Simulation summary

1. amorphous In-Ga-Zn-O (In:Ga:Zn = 2:1:2), Zn atom (bonded to 4 O at 1.91 to 2.13 Å), defect-free quenched configuration #7: r²SCAN (remark: such values missed their lab check; a learned potential made the glass) quadrupole coupling C_Q of ⁶⁷Zn 19.4 MHz, field-gradient asymmetry η 0.88
2. additional S atom in a-TiSi, single-cell result, rate-determining transition state of the easiest path percolating through the periodic cell, local environment Si 2.20, Ti 2.25, Ti 2.32, Ti 2.33 Å, without zero-point energy: RPBE on rescaled r2SCAN geometries (remark: not checked against measurements; a site's energy may be too low, if the glass itself settled; a most stable site has a host atom moved to another place, and a lower one may have been missed; one hop may have a higher saddle; an unconverged hop may be higher; for H in metallic glasses such barriers are mostly above the measured ones; a learned potential made the glass) activation energy of diffusion 2.50 eV
3. V2N [P-31m], Fe on N's site, the lowest of the inequivalent sites: RPBE on r2SCAN geometries (remark: not checked against measurements) solution energy (against bulk Fe and N2) 4.81 eV
4. Mo [Im-3m], La migration by the vacancy mechanism, on Mo's site, paired with a vacancy of Mo: r²SCAN (remark: not checked against measurements) migration barrier (in all three dimensions) 2.47 eV, top of the highest hop in which the guest moves (above the lowest guest-vacancy pair) 2.47 eV, solute-vacancy binding energy (positive if they attract) 1.55 eV
5. uncoated RuAl(110) substrate, ordered monolayer of the carboxylic acid C13H10O2 (R-COOH → RCOO* + ½ H2, R = biphenyl-4-yl), surface density 3.19 molecules per nm², 2 in each cell: rev-vdW-DF2 (remark: this kind of calculation missed its lab check; r2SCAN+rVV10's magnetism here may be an artefact; such tilts were far too large) mean tilt of the tails from the surface normal 46 degrees
6. tantalum monocarbide [Fm-3m], randomly placed Cu atoms on Ta sites, 12.0 defects per 100 lattice sites, i.e. 24% of the Ta sublattice: GGA-PBEsol (remark: not fully relaxed) density 12.6 g/cm³, volume change from the perfect crystal with as many sites (uncertain by 0.5 points or more) -1.1 %
7. reaction Ir(MeCp)(cod)* + O* → Ir(cyclo[C(CH2)CHCHCHCH])(cod)* + OH* on Ir(111) precovered with 7.4 O per nm², 1.61 nm² cell, cod: 1,5-cyclooctadiene: rev-vdW-DF2 (remark: the barrier may be too high, as the path starts above the reactants' lowest state) C-H distance in the transition state (breaking bond) 1.27 Å, H-O distance in the transition state (forming bond) 1.31 Å, magnitude of the transition state's imaginary frequency (rigid slab) 995 cm-1, net Bader charge on the adsorbate in the transition state 0.11 e, zero-point correction to the forward barrier -0.11 eV
8. bare Si(111), with adatoms and rest atoms (2×2), C atom (bonded to 2 H, C and S) of intact adsorbed EtSH, coverage 0.65 per nm²: r2SCAN ΔSCF on r2SCAN+rVV10 geometries (remark: its lab check passed, but had no case like this; the real surface's full reconstruction is left out; at best metastable, as a reacted form is lower; less sure, as electrons probably drifted into a level that the hole pulls down) core-level C 1s binding energy (from the vacuum level of the adsorbate-free surface, calibrated to one measured line) 291.07 eV
9. V_O near the Al2O3/In0.5Ga0.5As(110) interface, 1.8 Å into the amorphous Al2O3 from interface 2, the lower (110) face of In0.5Ga0.5As against Al2O3, at a site bonded to 3 Al, Fermi level at the VBM of In0.5Ga0.5As, against O2 molecules: r²SCAN (remark: one site in one model; not checked against measurements) formation energy (charge 0) 6.73 eV
10. the aqueous cleavage of the Si-Ge bond of SiH2-Ge on an edge of a ten-atom cage cut from silicon and capped with H, as on a (100) face, with Si elsewhere (a cluster model of SiGe) by water, 3 further explicit waters, in pure water, direct path with no adduct: B3LYP-D4/C-PCM (remark: this method missed its lab check; ωB97M-V's barriers for Ge and SiGe are far above those from measured etch rates) Gibbs energy rise at 25 °C (between the two points that set ωB97M-V's barrier) 100.4 kJ/mol
11. amorphous In-Zn oxide (In:Zn = 1:2), O atom (bonded to 2 In and 2 Zn at 1.96 to 2.21 Å), defect-free, quenched sample 3: HSE06 on r2SCAN geometries (remark: such values missed their lab check; a learned potential made the glass) quadrupole coupling C_Q of ¹⁷O 2.10 MHz
12. clean Al(111), C atom (bonded to O and Co; one of 2 alike) of intact adsorbed CoCp(CO)2, surface coverage 0.91 nm⁻²: RPBE ΔSCF on r2SCAN+rVV10 geometries (remark: not checked against measurements; partly dissociated, with a bond stretched by over 18%) core-level C 1s binding-energy shift (relative to C bonded to O and Co in gaseous CoCp(CO)2, after adding the adsorbate-free surface's work function) -2.61 eV
13. OH-terminated β-Ga2O3(010) with 5.8 terminal OH/nm² plus 5.8 bridging OH/nm², reaction O-H* + Ga(NMe2)3 → O-Ga(NMe2)2* + HNMe2 (first ligand exchange), 1.37 nm² surface cell: r2SCAN+rVV10 (remark: the saddle covers only a later part of the step) H-N distance at the transition state (a bond that the reaction forms) 1.02 Å, Ga-O distance at the transition state (a bond that the reaction forms) 2.67 Å, O-H distance at the transition state (a bond that the reaction breaks) 2.16 Å, Ga-N distance at the transition state (a bond that the reaction breaks) 2.07 Å, lower bound on the transition state's imaginary frequency 57 cm-1
14. zirconium disilicide [Cmcm], free-standing 0.84 nm thick (110) film, 14-layer slab, Si-terminated on both sides, outermost Si–Si interlayer spacing 0.37 Å before relaxation, transport along [001] at 300 K: RPBE on rescaled r2SCAN geometries (remark: not checked against measurements) ballistic conductance per width 4.16 G₀/nm, ballistic conductance per cross-sectional area 0.383 ×10¹⁵ S/m², ratio to the bulk's ballistic conductance per area 1.01, ratio to the bulk's conductivity (at the same constant relaxation time) 0.597
15. amorphous HfOF2, reaction Hf* + 4 F* + Sn(acac)2(g) → Hf vacancy + HfF3(acac)(g) + SnF(acac)(g) at a top Hf atom (originally bonded to 6 F), 1.39 nm² cell: ωB97M-V//r2SCAN+rVV10 (remark: r2SCAN+rVV10 missed its lab check on which materials etch; one site of one small amorphous model) overall reaction energy per atom removed 2.53 eV
16. rutile stannic oxide [P4_2/mnm], bismuth at the tin position, net magnetization 0 μB (q = +1), 1 μB (q = 0): r²SCAN (remark: from an extrapolated curve; such values missed their lab check) relaxation energy (charge 0, from the geometry of charge +1) 0.74 eV, Huang Rhys factor (charge 0, from the geometry of charge +1) 13
17. a shorted capacitor of polar (Pca21) HfO2 (001) between W(110) electrodes, 8 cation planes thick, bcc W strained to fit the film, abrupt single-domain model, polarization counted from cubic fluorite, with 1/2 O added and 1/2 H added for each outermost cation at its top interface, polarized away from the top interface: TASK on r2SCAN+rVV10 geometries (remark: the same calculation in HSE06 missed its lab check) electron barrier (interface that the polarization points away from) 2.59 eV, electron barrier (interface that the polarization points toward) 2.87 eV, hole barrier (interface that the polarization points away from) 3.25 eV, hole barrier (interface that the polarization points toward) 2.97 eV
18. intermediate on the aqueous HO2⁻ oxidation pathway for the Si-Ge bond of the SiH2(GeH3)-GeH3 cluster representing SiGe, 1 further explicit water, etchant at 1 mol/L, multistep oxidation; at this point: adduct: ωB97M-V/SMD//B3LYP-D4 Si-Ge Wiberg bond order (bond to the leaving group) 0.91, intrinsic atomic orbital charge on the central Si 0.59 e, intrinsic atomic orbital charge on the leaving Ge 0.15 e, Si-O Wiberg bond order (new bond) 0.40
19. β-Si3N4(0001) with respective NH2 and NH surface densities of 6.0 and 6.0 nm⁻², reaction Al-N-H* + AlMe3 → Al-N-AlMe2* + CH4 (next cycle's ligand exchange; following N-H* + AlMe3 → N-AlMe2* + CH4 and then N-AlMe2* + NH3 → N-AlMe(NH2)* + CH4 and then N-AlMe(NH2)* + NH3 → N-Al(NH2)2* + CH4; the grafted Al is bonded to one N and two NH2 of the surface), 1.50 nm² supercell: r2SCAN+rVV10 (remark: other bonds change too) change in the cell's outward dipole (at the transition state, from the surface before the step) -0.38 e Å, highest occupied level of the slab (after the step, with any gaseous product gone, relative to vacuum) -4.96 eV, lowest unoccupied level of the slab (after the step, with any gaseous product gone, relative to vacuum) -1.08 eV, change in the cell's outward dipole (after the step, with any gaseous product gone, from the surface before the step) -0.44 e Å
20. clean Co(0001), C atom (bonded to H and 2 C, and to 3 Co of the surface) of intact adsorbed Pt(MeCp)Me3, surface coverage 1.19 nm⁻²: r2SCAN ΔSCF on r2SCAN+rVV10 geometries (remark: not checked against measurements; at best metastable, as a reacted form is lower) core-level C 1s binding-energy shift (relative to C bonded to H, 2 C and Pt in gaseous Pt(MeCp)Me3, 1.41, 1.43 and 2.33 Å from its heavy neighbours, after adding the adsorbate-free surface's work function) 0.14 eV, initial-state part of the C 1s shift (relative to C bonded to H, 2 C and Pt in gaseous Pt(MeCp)Me3, 1.41, 1.43 and 2.33 Å from its heavy neighbours, after adding the adsorbate-free surface's work function) 2.53 eV, final-state (screening) part of the C 1s shift (relative to C bonded to H, 2 C and Pt in gaseous Pt(MeCp)Me3, 1.41, 1.43 and 2.33 Å from its heavy neighbours, after adding the adsorbate-free surface's work function) -2.39 eV
21. gas-phase protolysis TaH3Cp2 + CH3SH → TaH2(CH3S)Cp2 + H2: PW6B95-D3(BJ)//ωB97X-D3(BJ) (remark: the same calculation in ωB97M-V missed its lab check on activation energies) activation enthalpy at 298 K (from separated reactants, singlet path) 106.4 kJ/mol
22. AlAs:C (F-43m, N_C = 3.4×10²⁰ cm⁻³, 1.56% of As sites), periodic neutral impurities, r2SCAN lattice of the undoped host: r²SCAN (remark: not checked against measurements) mean linear lattice strain if the cell were freed -0.322 %, linear lattice strain per dopant density -9.42 Å³, calculated change in the band gap from the dopants' lattice strain alone -0.015 eV
23. oxygen interstitial (O_i) in the vicinity of the Si(001)–SiO2 interface (structural model 3), 0.1 Å into the Si from interface 1, bonded to 2 Si at charge 0, bonded to 2 Si at charge -2: HISS (remark: one site in one model; one charge is only metastable; its rebonding leaves an atom further out short of a bond; the same calculation in HSE06 missed its lab check) transition level above valence band of Si (0/-1) 4.25 eV, transition level above valence band of Si (0/-2) 2.86 eV, transition level above valence band of Si (-1/-2) 1.46 eV
24. a Si dangling bond (backed by two O and one Si) near the interface of SiO2 on Si0.75Ge0.25(110) strained to Si, 1.4 Å into the amorphous SiO2 from interface 1, total charge 0, reaction: Si-H + NH3 → Si-NH2 + H2: HISS (remark: one path at one site in one model; an end point may not be fully relaxed; more than one step, with one saddle converged; the path dips below its start; not checked against measurements) forward barrier 0.90 eV
25. tungstenite (tungsten disulphide) [P6_3/mmc], vacant tungsten site, net magnetization 0 μB (q = 0), 1 μB (q = -1): r²SCAN (remark: from an extrapolated curve; such barriers missed their lab check, and real ones can be far lower) classical capture barrier from the configuration-coordinate curves (hole capture at charge -1) 0.01 eV
26. non-crystalline In-Ga oxide of metal composition In:Ga = 1:5, Ga atom (with a share of the trapped electrons; neighbours O at 1.93, 1.97 and 2.00 Å; nearest metal Ga at 3.08 Å; 2.16 Å from the defect) at interstitial H (charge -1; as a hydroxyl; nearest metals Ga at 2.2 Å, Ga at 2.3 Å, In at 2.7 Å, Ga at 3.3 Å and Ga at 3.6 Å): HSE06 ΔSCF on r2SCAN geometries (remark: not checked against measurements; a learned potential made the glass; the structure isn't a minimum in HSE06; it may ionize in a larger cell; metals trap two of the electrons, and in HSE06 such forms are almost never as stable as charge +1; without the cell's charged background, about 0.2 eV higher per unit of positive charge) core-level Ga 2p binding-energy shift (relative to its element's mean in the defect-free film) -1.59 eV
27. non-crystalline In-Ga oxide of metal composition In:Ga = 1:2, O atom (bonded to 2 In and 1 Ga; 3.05 Å from the defect) at interstitial H (charge -1; as a hydroxyl; nearest metals Ga at 2.5 Å, Ga at 2.6 Å, In at 2.9 Å, In at 3.1 Å and Ga at 3.3 Å): r²SCAN (remark: not checked against measurements; a learned potential made the glass; it may ionize in a larger cell; metals trap two of the electrons, and in HSE06 such forms are almost never as stable as charge +1; without the cell's charged background, about 0.2 eV higher per unit of positive charge; with the core hole its sign may differ) initial-state O 1s binding-energy shift (relative to its element's mean in the defect-free film) -0.34 eV, initial-state O 1s binding-energy shift (relative to the same atom without the defect) 0.13 eV
28. monoclinic zirconium oxide, germanium at the zirconium position complexed with hafnium at the zirconium position, charge 0, atom: Ge with 6 O at 1.86 to 2.19 Å, part of the defect: r²SCAN Bader charge of Ge (ground state) 2.47 e
29. NbSi2 [P6222], Cd migration by the vacancy mechanism, on Si's site, paired with a vacancy of Si: PBEsol on r2SCAN geometries (remark: the same calculation in r2SCAN missed its lab check) activation energy of diffusion at a fixed vacancy concentration 0.74 eV
30. clean Ru(0001), band of the W-Cl stretch of Cl bonded to W (one mode per cell) at the reacting site after the step WCl4* → WCl3* + Cl* (earlier: WCl5 dissociates at its bond to Cl), cell area 1.0 nm²: GGA-PBEsol (remark: such values missed their lab check in r2SCAN+rVV10; the product may have lower forms) harmonic wavenumber 353 cm-1
31. F-covered monoclinic ZrO2(-111), 18.0 F atoms/nm², reaction ZrCl* + F* + SiCl4(g) → ZrCl2* + SiFCl3(g) at a top Zr atom (originally bonded to 6 F; already out on the surface, 6.4 Å from its lattice site), reconstructed surface, 1.33 nm² cell: rev-vdW-DF2//r2SCAN+rVV10 (remark: not checked against measurements; the surface has many rebuilt forms, and lower ones may exist; the surface is metastable, as it has a lower form) reaction energy of the ligand's uptake -0.21 eV
32. diamond-cubic germanium [Fd-3m], substitutional mercury atom, ground-state configuration in each charge state: HSE06 (remark: the spin is unsure) transition level above the valence band top at a hydrostatic volume change of -1.5% (0/-1) 0.124 eV, transition level above the valence band top at a hydrostatic volume change of +1.5% (0/-1) 0.119 eV, transition level above the valence band top at -2% biaxial strain in the (001) plane in the most favourable orientation (0/-1) 0.095 eV, transition level above the valence band top at -1% strain under uniaxial stress along [110] in the most favourable orientation (0/-1) 0.035 eV, transition level above the valence band top at +1% strain under uniaxial stress along [110] in the most favourable orientation (0/-1) 0.103 eV